Calculated properties

BaSrNb$_2$O$_6$ [Fm$\bar{3}$m, cubic] by rSCAN -> ΔE$_f$ -3.06 eV/atom
La$_2$AuZnSi$_2$ [P$\bar{6}$m2, hexagonal] by DFT (LDA) -> ΔE$_f$ -0.75 eV/atom
MgAg$_2$GeSSe$_3$ [Cm, monoclinic] by DFT-HSE06 -> ΔE$_f$ -0.57 eV/atom
K$_4$Se$_3$S [P3m1, trigonal] by AM05 -> ΔE$_f$ -0.90 eV/atom
YGe3 [Pm-3m] by DFT-PBEsol -> ΔE$_f$ -0.47 eV/atom
Li$_2$YSbTe$_4$ [P2/m, monoclinic] by DFT (LDA) -> ΔE$_f$ -0.88 eV/atom
ZnCu$_2$ [Fd$\bar{3}$m, cubic] by DFT-HSE06 -> ΔE$_f$ 0.03 eV/atom
Mg$_2$CoZn$_2$In [C2/m, monoclinic] by DFT-HSE06 -> ΔE$_f$ 0.05 eV/atom
Sr$_4$Cd [Pm$\bar{3}$m, cubic] by DFT (LDA) -> ΔE$_f$ 0.01 eV/atom
V$_2$Ag$_3$Zn [P4/mmm, tetragonal] by PBEsol+SOC (remark: not the ground state; doubtful: it includes the strain energy of another functional's geometry) -> ΔE$_f$ 0.27 eV/atom
Y$_2$RhSi [Amm2, orthorhombic] by MACE-MPA-0 (machine-learned potential) -> ΔE$_f$ -0.86 eV/atom
WIrGe [F-43m] by PET-MAD-S 1.6 (machine-learned potential) -> ΔE$_f$ -0.05 eV/atom